Simulation summary

According to r2SCAN+rVV10, Ge(110), each top Ge atom capped by one H, after adsorption of 4.4 HCl nm⁻² (1.36 nm² cell) (remark: a rebuilt layer, which a real surface needn't reach; from a provisional projection) has a mean Ge–Ge back-bond ICOHP before modification (intact bonds, lifted surface Ge bonded to 2 added Cl) of -5.32 eV and a ⟨ICOHP⟩ of intact backbonds to Ge after modification (lifted surface Ge bound to 2 added Cl) of -5.34 eV.